With PBEsol, we obtain for a nanosheet of tungsten disulfide (WS₂) a WF of 5.65 eV.
With r²SCAN+D3(BJ), we obtain for In3B5N8 (P3m1) a volume of 11.3 Å³ per atom.
With PET-OMAD-S (machine-learned potential), we obtain for a sheet of ReSSe an average in-plane Young's modulus Y2D of 90.99 N/m.
Calculations on zirconium nitride (ZrN) (P6₃/mmc) (started as P63/mmc) with PET-OMat-S (machine-learned potential) yield a formation energy from the elements of -1.77 eV/atom. Experiment gives ZrN (Fm-3m) a formation enthalpy of -87 kcal/mol (298 K).